We ran r2SCAN on Mo3Ni (space group Cmmm) and found that its N(EF) is 0.84 per eV per atom.

We ran r2SCAN on Fe₃IrPt₂ (space group P4/mmm) and found that its iron 3d occupation number per atom is 6.5, its barycentre of the filled part of the Fe 3d band referenced to the Fermi energy is -3.79 eV, its iridium 5d occupation number per atom is 8.1, its barycentre of the filled part of the Ir 5d band referenced to the Fermi energy is -3.51 eV, its platinum 5d occupation number per atom is 9.0 and its barycentre of the filled part of the Pt 5d band referenced to the Fermi energy is -4.08 eV.

We ran r2SCAN on Ba₄CaTa₃O₁₂ (space group Im3̄m) and found that its unscreened Drude plasma energy is 2.16 eV, its lowest plasmon frequency is 1.04 eV, its spectral width of the transmission window above the plasmon is 3.38 eV, its αs (opaque sample) is 81 %, its visible light transmission (VLT) through a 10 nm film is 96 % and its average interband ε₂ between 800 and 2500 nm is 0.08.

We ran HSE06 on C₁₆H₂₈Co₂N₂O₂₂P₄ (space group P1̄) and found that its calculated bandgap energy is 3.47 eV.

When CePd2Sn4 (space group Cmcm) is calculated with r2SCAN, the tin 5s occupation number per atom is 1.4, the barycentre of the filled part of the Sn 5s band referenced to the Fermi energy is -7.35 eV, the tin 5p occupation number per atom is 2.6 and the barycentre of the filled part of the Sn 5p band referenced to the Fermi energy is -2.99 eV.

We ran r2SCAN on HfTi4In3 (space group P4/mmm) and found that its mean Bader effective charge QB of Hf is 0.29 e, its mean Bader effective charge QB of Ti is 0.71 e and its mean Bader effective charge QB of In is -1.05 e.

When Ta₄Pt₂C (space group Fd3̄m) is calculated with r2SCAN, the DOS at the Fermi level (SOC included) is 0.62 per eV per atom and the SOC-corrected cohesive energy is 7.52 eV atom⁻¹.

We ran r2SCAN on CaB₅O₇F₃ (space group Cmc2₁) and found that its ΔE_hull is 0.0 meV per atom, its energy of cohesion is 6.42 eV atom⁻¹ and its calculated density is 2.65 g/cm^3.

When barium dioxide (BaO₂) (space group Pnma) is calculated with r2SCAN, the hole effective mass along the c axis is 1.6 m_0 and the hole effective mass along a is 2.1 m_0.

We ran HSE06 on RuOF2 (space group P21) and found that its max. abs. magnetic moment per Ru atom (within atomic spheres) is 0.91 μ_B.

When Li8SbS6 (space group R-3) is calculated with HSE06, the calculated bandgap energy is 0.55 eV.

When YSc₂As (space group Cmcm) is calculated with r2SCAN, the mean Bader effective charge QB of Y is 1.09 e, the mean Bader effective charge QB of Sc is 0.63 e and the mean Bader effective charge QB of As is -2.35 e.